Calculated properties

When lithium lanthanum bismuth arsenide (LiLaBiAs) (space group #129) is calculated with DFT-PBEsol, the ΔE_f is -0.93 eV atom⁻¹. We ran DFT-r2SCAN on the Ta-Nb-Al compound Ta6NbAl (space group #25) and found that its ΔE_f is -0.11 eV atom⁻¹. We ran optB88-vdW on tantalum rhenium selenide (Ta2ReSe6) (space group #8) and found that its ΔE_f is -0.70 eV atom⁻¹. We ran r2SCAN+rVV10 on TaPb4Se2 (space group P-3m1) and found that its ΔE_f is -0.41 eV atom⁻¹. We ran r2SCAN+rVV10 on Cs2Zr2O5 (space group C2/m) and found that its ΔE_f is -3.03 eV atom⁻¹. When Ca2NH (space group #227) is calculated with DFT-HSE06, the ΔE_f is -0.79 eV atom⁻¹. When lithium titanium oxide (LiTiO2) (space group #70) is calculated with r2SCAN+U, the ΔE_f is -2.85 eV atom⁻¹. When KInSe2O8 (space group #148) is calculated with DFT-r2SCAN, the ΔE_f is -1.21 eV atom⁻¹. We ran r2SCAN+rVV10 on MgCrO4·5H2O (space group #2) and found that its ΔE_f is -1.43 eV atom⁻¹. When XeCl2 (space group P2/c) is calculated with r2SCAN+D3, the ΔE_f is -0.16 eV atom⁻¹. When strontium indium phosphide (SrIn2P2) (space group #194) is calculated with r2SCAN+rVV10, the ΔE_f is -0.78 eV atom⁻¹. We ran rev-vdW-DF2 on rubidium copper oxide (RbCuO) (space group #63) and found that its ΔE_f is -1.04 eV atom⁻¹. When V2CAs (space group #194) is calculated with DFT-r2SCAN, the ΔE_f is -0.62 eV atom⁻¹. When tungsten nickel silicide (WNi3Si4) (space group #146) is calculated with DFT-r2SCAN, the ΔE_f is -0.30 eV atom⁻¹. We ran r2SCAN+rVV10 on BaSbO3 (space group R-3) and found that its ΔE_f is -2.28 eV atom⁻¹. When neodymium uranium oxide (Nd2UO6) (space group #71) is calculated with DFT-r2SCAN, the ΔE_f is -3.63 eV atom⁻¹. We ran DFT-r2SCAN on Sr3O5 (space group #44) and found that its ΔE_f is -2.31 eV atom⁻¹. When monoclinic HfO2 (space group P21/c) is calculated with DFT-r2SCAN, the ΔE_f is -3.80 eV atom⁻¹. Experiment gives it a formation enthalpy of -1144.7 kJ/mol (monoclinic, 298 K). When cesium scandium vanadium oxide (CsScV2O7) (space group #160) is calculated with DFT-r2SCAN, the ΔE_f is -2.89 eV atom⁻¹. We ran DFT-r2SCAN on LuGeF7 (space group #4) and found that its ΔE_f is -3.43 eV atom⁻¹. When ordered Zr0.25Ti0.75H (space group #47) is calculated with DFT-PBEsol, the ΔE_f is -0.43 eV atom⁻¹. We ran DFT-r2SCAN on the Ti-Cd compound Ti2Cd (space group #139) and found that its ΔE_f is -0.09 eV atom⁻¹. We ran DFT-PBEsol on barium palladium hydride (BaPd2H4) (space group #139) and found that its ΔE_f is -0.30 eV atom⁻¹. When zirconium chloride (ZrCl3) (space group #12) is calculated with r2SCAN+D4, the ΔE_f is -2.11 eV atom⁻¹. Measurements on ZrCl3 (trigonal, P-3m1) find a formation enthalpy of -714.2 kJ/mol (298 K).